Calculated properties

TlSb₂Se (space group P1̄, no. 2)
functional: LDA
computed Eg: 0.00 eV

Pb₅Se₄Te (space group P3m1, no. 156)
functional: r²SCAN
electron band mass: 0.24 m0

Pb₂ScBiSn₂O₉ (space group Cmmm, no. 65)
functional: r²SCAN
volumetric mass density: 8.576 g/cm³
nearest-neighbor distance averaged over all atoms: 2.151 Å
lattice parameter a: 5.768 Å
lattice constant b: 17.25 Å
lattice parameter c: 4.085 Å
⟨d⟩ from the Pb site to its 12 NNs: 2.916 Å

C2H6Zn (space group P21/c)
functional: HSE06+D3
remark: doubtful: two programs disagree under rVV10
lattice parameter a: 7.279 Å
lattice parameter c: 8.056 Å